Q: What does r2SCAN on HSE06 geometries give for Sc on Si's site in alpha-quartz SiO2 [P3221] (charge +1, spin 1, about C1 symmetry, nucleus: O with 1 Si at 1.60 Å and 1 Sc at 1.90 Å, 2.75 Å from the atom with the most spin) (remark: a lower, rearranged state exists; in a test radical the isotropic part was over 25% off the all-electron value)?
A: The ¹⁷O A_iso is -13.2 MHz and the electron–nuclear dipolar coupling constant T for ¹⁷O (A∥ = A_iso + 2T) is -4.01 MHz.

Q: What does DD-PBE0 on HSE06 geometries give for C_O in o-HfO2 [Pca21] (charge +1, spin 1/2, on the O site with 4 Hf at a mean 2.18 Å, about C1 symmetry, nucleus: O with 1 C at 1.44 Å and 4 Hf at 2.13 to 2.74 Å, 1.44 Å from the atom with the most spin) (remark: the electron may be partly the host's own)?
A: The ¹⁷O A_iso is -10.9 MHz, the electron–nuclear dipolar coupling constant T for ¹⁷O (A∥ = A_iso + 2T) is -18.2 MHz, the ¹⁷O quadrupolar coupling constant C_Q is -7.93 MHz and the Voronoi spin population of the atom is 0.102 electrons.